PBE+D3(BJ) predicts that AgNS2 (space group Imm2) has a volume per atom of 17.5 A^3/atom.